Formula, Space group, System, Method, Remark, net magnetic moment μ [μB per atom]
Co2Ni2Cu3, "Imm2, no. 44", "uniaxially strained by -1.5% along [001], zero transverse strain", HSE06, "doubtful: the run may have ended in a false, metastable or unconverged electronic or spin state", 0.75
CuCoRhF6, "P312, no. 149", -, AM05+U, -, 0.33